First-principles data

When YAu2Sn [Fm-3m] is calculated with r²SCAN, the volume is 21.4 Å³ per atom. We ran r2SCAN+DMFT at 600 K with no U on the anions and a fixed double counting on Cs5Co9ZnAs10 [I-4, no. 82] (double counting: fixed, bands: r2scan, kelvin: 600, wavelength: 5000) and found that its paramagnet's gap in DMFT's optics is 0.0 eV, its reflectance at 5000 nm by DMFT is 74 %, its absorption coefficient at 5000 nm by DMFT is 24.0 per μm, its weight of the conductivity under 0.5 eV by DMFT, as a share of the bands' is 100 %, its solar absorptance of a flat surface by DMFT is 59 % and its daylight transmittance of a metal's 10 nm film by DMFT is 55 %.